Simulation summary

Within DFT-r2SCAN, a single sodium impurity atom in hexagonal B2Mg is found to have a heat of solution of Na on Mg's site of 1.43 eV, a heat of solution of Na on Mg's site at saturation of 1.43 eV, a change of volume by one atom of Na on Mg's site of 2.8 Å³ and a binding energy of Na on Mg's site with a vacancy of 0.18 eV.